With PBEsol, we obtain for Sr₄Ti₃O₁₀ (I4/mmm) (at 9 GPa) a hole conductivity effective mass (directional harmonic mean) of 1.414 m_e.
Calculations on C₆H₄F₄Br₂Bi₂ (P1̄) with r²SCAN+D3(BJ)-ATM (remark: doubtful) yield a hole conductivity effective mass (directional harmonic mean) of 1.852 m_e.
With PBEsol, we obtain for Sc₂NbSbO₈ (Cmmm) (on the lattice of Sc2BiSbO8) a hole conductivity effective mass (directional harmonic mean) of 1.958 m_e, a G_Hill of 86.72 GPa, an E_VRH of 218.9 GPa, a ν (Hill average) of 0.262 and a longitudinal wave speed cL in a polycrystal of 7.466 km s⁻¹.
Calculations on Ca₃HfSnO₇ (I4mm) with AK13 yield a hole conductivity effective mass (directional harmonic mean) of 1.570 m_e.